Calculated properties

Gd$_2$Cu(SO$_4$)$_2$(TeO$_3$)$_2$ (P$\bar{1}$) by r2SCAN+U => mean linear CTE at 300 K (r2SCAN+U, full QHA) 15.0 10⁻⁶/K, proportion of the positive part of the thermal expansion coefficient α at 300 K cancelled by phonons with Grüneisen parameter γ < 0, from r2SCAN with a Hubbard U correction 0.00 %